Calculations on MgHf₂N₃I (space group P4/mmm, no. 123) with MACE-MPA-0 (machine-learned potential) yield an atomic volume of 15.6 Å3/atom.

Calculations on a (10-10) film of ZnS (about 13 Å thick) with PBE+D3(BJ) yield a calculated band gap Eg of 2.17 eV.

With DFT (PBE), we obtain for ordered Si₁.₅Ge₀.₅COS (space group P1, no. 1) an atomic volume of 16.7 Å3/atom.

With r2SCAN meta-GGA, we obtain for the (010) surface plane of ordered W₀.₅Mo₀.₅Ge₀.₅Si₁.₅ (space group Amm2, no. 38) (4.6 Å film) a mean density of states in a window of roughly ±0.2 eV centred on EF of 0.570 states/eV per atom.

With PET-MAD-S 1.6 (machine-learned potential), we obtain for a neutral Zn-on-Zr antisite in C15 ZrZn2 (space group Fd-3m) (24-atom cell, Zn-rich) an E_f of -0.45 eV.

Calculations on a (001) film of TiSe (about 9 Å thick) with DFT (PBE) yield a mean density of states in a window of roughly ±0.2 eV centred on EF of 1.162 states/eV per atom.

With DFT (PBEsol), we obtain for a Sn-on-Bi substitution in La₅Bi₃ (space group P6₃/mcm, no. 193) (8.33% Sn) a mean density of states in a window of roughly ±0.4 eV centred on EF of 1.011 states/eV per atom.

Calculations on ScGa₂AlO₆ (space group R3, no. 146) with GW (G0W0 from PBEsol) yield a calculated band gap Eg of 5.58 eV.